First-principles data

## InSbTe3 (Immm, No. 71), 2 GPa
GGA-PBE results
first-shell Te bond distance (max.): 3.273 Å
(V − V0)/V0: -4.127 %

## Te2SO9 (Cmmm)
GGA-PBE results
first-shell Te bond distance (max.): 1.998 Å

## GeSc2Se2Te2 (Pmm2, No. 25), +1.5% equibiaxial strain in (010)
GGA-PBE results
first-shell Te bond distance (max.): 3.019 Å
relative change in the (010) interplanar spacing: -0.407 %

## W3MoSe2Te6 (Pm, No. 6), +0.5% equibiaxial strain in (001)
PBE+D3(BJ) results
first-shell Te bond distance (max.): 2.826 Å
relative change in the (001) interplanar spacing: -0.713 %

## Mg2Cd4ZnHgTe8 (Imm2), -1% biaxial strain in the (001) plane
GGA-PBE results
first-shell Te bond distance (max.): 2.868 Å
relative change in the (001) interplanar spacing: 1.267 %

## Mo4S3Se3Te2 (Pm, No. 6), -1% equibiaxial strain in (001)
PBE+D3(BJ) results
first-shell Te bond distance (max.): 2.708 Å
relative change in the (001) interplanar spacing: 0.429 %

## MnTe (Cmcm, No. 63), +3% equibiaxial strain in (001)
GGA-PBEsol results
first-shell Te bond distance (max.): 2.890 Å
relative change in the (001) interplanar spacing: -2.856 %

## Ge4SSe2Te (Pm), +1.5% biaxial strain in the (001) plane
rVV10 results
first-shell Te bond distance (max.): 2.842 Å
relative change in the (001) interplanar spacing: -0.952 %

## MgMnTe2 (Cm, No. 8), +0.75% uniaxial deformation along [001]
GGA-PBEsol results
first-shell Te bond distance (max.): 2.808 Å
⟨ε⊥⟩: -0.255 %

## Sn2SeTe (Cm, No. 8), +0.75% uniaxial deformation along [001]
GGA-PBEsol results
first-shell Te bond distance (max.): 3.231 Å
⟨ε⊥⟩: -0.255 %

## Mo4STe7 (Cm), -2% biaxial strain in the (001) plane
rev-vdW-DF2 results
first-shell Te bond distance (max.): 2.752 Å
relative change in the (001) interplanar spacing: 0.745 %

## MnAl2Te4 (Fmm2, No. 42), -0.8% equibiaxial strain in (001)
GGA-PBEsol results
first-shell Te bond distance (max.): 2.666 Å

## Te2V2O9 (Fdd2, No. 43), +3% equibiaxial strain in (001)
GGA-PBEsol results
first-shell Te bond distance (max.): 1.946 Å
relative change in the (001) interplanar spacing: -1.019 %

## Pb5Sn5S6Te4 (Cm, No. 8), -2.4% equibiaxial strain in (100)
GGA-PBEsol results
first-shell Te bond distance (max.): 3.368 Å
relative change in the (100) interplanar spacing: 0.974 %

## TeMoO6 (Pmm2, No. 25), 3 GPa
GGA-PBE results
first-shell Te bond distance (max.): 1.930 Å
(V − V0)/V0: -1.978 %

## Sb8Te3Se9 (Pm, No. 6), +0.5% uniaxial deformation along [010]
PBE+D3(BJ) results
first-shell Te bond distance (max.): 2.961 Å
⟨ε⊥⟩: -0.160 %

## Ge2Bi2Te5 (Cm, No. 8), -1% equibiaxial strain in (010)
GGA-PBEsol results
first-shell Te bond distance (max.): 3.199 Å
relative change in the (010) interplanar spacing: 0.085 %

## Au2PTe3I2 (Pm, No. 6), -1% equibiaxial strain in (001)
GGA-PBE results
first-shell Te bond distance (max.): 2.839 Å
relative change in the (001) interplanar spacing: 1.231 %

## In8SeSTe6 (Cmm2, No. 35), +3% uniaxial deformation along [001]
GGA-PBE results
first-shell Te bond distance (max.): 2.870 Å
⟨ε⊥⟩: -0.591 %

## In2Te3 (Imm2, No. 44), +3% uniaxial deformation along [001]
GGA-PBE results
first-shell Te bond distance (max.): 2.897 Å
⟨ε⊥⟩: -0.595 %